First-principles data

InGaSiO<sub>4</sub> [C2/m] | MACE-MPA-0 (machine-learned potential) | lowest ω<sub>opt</sub>(Γ) (< 0 if imaginary) -175.8 1/cm
plumbous chloride, freestanding sheet, +4.5% equibiaxial in-plane strain | DFT (PBE) | lowest ω<sub>opt</sub>(Γ) (< 0 if imaginary) 53.49 1/cm
NiCoAl2 [P4/mmm], on the lattice of RuCoAl2 | SevenNet-0 (machine-learned potential) | lowest ω<sub>opt</sub>(Γ) (< 0 if imaginary) 113.8 1/cm
PtPdNi2 [I4/mmm] | SevenNet-0 (machine-learned potential) | lowest ω<sub>opt</sub>(Γ) (< 0 if imaginary) 108.4 1/cm
CdZn2O3 [Imm2], -1.5% biaxial strain in the (001) plane | DFT (PBEsol) | lowest ω<sub>opt</sub>(Γ) (< 0 if imaginary) 70.11 1/cm
ZrVN<sub>2</sub> [P-3m1], (0001) plane strained biaxially by -1.5% | SevenNet-l3i5 (machine-learned potential) | lowest ω<sub>opt</sub>(Γ) (< 0 if imaginary) 142.8 1/cm
ZnPb [P-6m2] | PET-MAD-S 1.6 (machine-learned potential) | lowest ω<sub>opt</sub>(Γ) (< 0 if imaginary) 72.31 1/cm
ilmenite-type ZnSnO3 [R-3], +1.5% biaxial strain in the (0001) plane, other dimensions held | rigid-ion Morse (force field) | lowest ω<sub>opt</sub>(Γ) (< 0 if imaginary) 111.7 1/cm
NbTaC<sub>2</sub> [P4/mmm], at the lattice parameters of VTaC<sub>2</sub> | DFT (PBE) | lowest ω<sub>opt</sub>(Γ) (< 0 if imaginary) 195.7 1/cm
CV<sub>2</sub> [P-3m1], (0001)-plane biaxial strain: +2.25%, cell clamped out of plane | GFN1-xTB (tight binding) | lowest ω<sub>opt</sub>(Γ) (< 0 if imaginary) 142.9 1/cm
MnNiF<sub>4</sub> [Cmmm] | DFT (PBEsol) | lowest ω<sub>opt</sub>(Γ) (< 0 if imaginary) 65.73 1/cm
Pb<sub>2</sub>ZnS<sub>2</sub>Se [P3m1] | PET-OMAD-S (machine-learned potential) | lowest ω<sub>opt</sub>(Γ) (< 0 if imaginary) 39.94 1/cm
CdHgZn<sub>2</sub>S<sub>4</sub> [P3m1] | DFT (PBE) | lowest ω<sub>opt</sub>(Γ) (< 0 if imaginary) 29.31 1/cm
Mg2ScNbO6 [P4/mmm] | SevenNet-l3i5 (machine-learned potential) | lowest ω<sub>opt</sub>(Γ) (< 0 if imaginary) -246.4 1/cm
antiperovskite Ca<sub>3</sub>SbN, -2% strain applied along the [110] axis | PET-OMat-S (machine-learned potential) | lowest ω<sub>opt</sub>(Γ) (< 0 if imaginary) 102.3 1/cm
wurtzite InN [P63mc], -2.25% biaxial strain in the (10-10) plane, other dimensions held | GFN1-xTB (tight binding) | lowest ω<sub>opt</sub>(Γ) (< 0 if imaginary) 65.17 1/cm